Computed values

Task: estimate the SevenNet-l3i5 (machine-learned potential) result for the Pd-Ir-Co compound PdIr<sub>3</sub>Co<sub>12</sub> in P-6m2, #187.
Answer: bulk modulus 211 GPa

Q: What does DFT (PBEsol) give for InGa<sub>5</sub>As<sub>6</sub> (indium gallium arsenide) in Pm, #6?
A: The energy of formation is -0.28 eV/atom.